formula & system & method & remark & result \\
\hline
AbbA BccB → AbbA CaaC sliding of GaSe-type In₂SeTe (Te-In-In-Se from the bottom) on GaSe-type In₂SeTe (Se-In-In-Te from the bottom) & sites lettered from the bottom, anions in capitals & rev-vdW-DF2 & not checked against measurements; sensitive to the choice of valence shells & interlayer E_bind 16.24 meV/Å²; sliding energy barrier 22.07 meV per unit cell; interlayer sliding barrier per unit area 1.456 meV/Å²; interlayer shear strength 304 MPa \\
adsorbate-free β-phase Ga₂O₃(010) & ordered monolayer of the carboxylic acid C9H18O2 (R-COOH → RCOO* + H*, R = octyl, H* on a surface anion), 4.37 molecules per nm², 3 per cell & BEEF-vdW on rev-vdW-DF2 geometries & not checked against measurements; the uncoated surface has a lower, rebuilt form & SAM formation energy per molecule vs the unfunctionalized surface and gas-phase precursor (negative if exothermic) -2.53 eV \\